First-principles data

DFT-r2SCAN predicts that Cu6Si2O7 (P2/c) has an energy of formation of -1.36 eV/atom.
DFT-HSE06 predicts that rhombohedral RuY (R-3m) has an energy of formation of -0.01 eV/atom.
revTPSS gives rhombohedral SnAg (R-3m) an energy of formation of -0.03 eV/atom.
MACE-MPA-0 (machine-learned potential) gives Ti2InTe4 (P2/m) an energy of formation of -0.63 eV/atom.
DFT (LDA) gives hexagonal Hf4C2AsSe (P-6m2) (remark: doubtful: it includes the strain energy of another functional's geometry) an energy of formation of -1.17 eV/atom.
MS-B86bl gives trigonal Pb3Si4C5 (P3m1) (remark: doubtful: it includes the strain energy of another functional's geometry) an energy of formation of 1.06 eV/atom.
DFT (LDA) gives hexagonal InCoFe (P63/mmc) (remark: doubtful: it includes the strain energy of another functional's geometry) an energy of formation of 0.23 eV/atom.
DFT-PBEsol gives orthorhombic NiCo5ZrGe6 (Cmm2) an energy of formation of -0.42 eV/atom.
DFT-HSE06 gives cubic SnHf3 (Pm-3n) an energy of formation of -0.21 eV/atom.
DFT-r2SCAN gives triclinic In2LiAgTe4 (P1) (remark: doubtful: it includes the strain energy of another functional's geometry) an energy of formation of -0.54 eV/atom.
optPBE-vdW gives monoclinic TiAg2Sr2Se5 (C2/m) (remark: doubtful: it includes the strain energy of another functional's geometry) an energy of formation of -1.17 eV/atom.
DFT-r2SCAN gives tetragonal Pd6AlHf (P4/mmm) an energy of formation of -0.76 eV/atom.